SCAN run on Pd1 Pt3 Se3 Te5 (space group R3) (remark: doubtful: it includes the strain energy of another functional's geometry) finished: PdPt3Se8–PdPt3Te8 mixing energy (R-3 endmembers as reference) = -0.833 meV/atom
DFT (LDA) run on PdPt3Te3Se5 (space group R3) (remark: doubtful: it includes the strain energy of another functional's geometry) finished: PdPt3Se8–PdPt3Te8 mixing energy (R-3 endmembers as reference) = 14.51 meV/atom